{"compound": "C on Hf's site near the interface of monoclinic HfO2(001) on amorphous SiO2", "system": "site bonded to 7 O atoms, 0.4 Å on the monoclinic HfO2 side of interface 2", "method": "HISS", "remark": "one site in one model; a metastable level in HSE06; includes a wider rearrangement of the stack; the same calculation in HSE06 missed its lab check", "(+1/0) charge transition level above the VBM of monoclinic HfO2 [eV]": 1.54, "(0/-1) charge transition level above the VBM of monoclinic HfO2 [eV]": 6.18}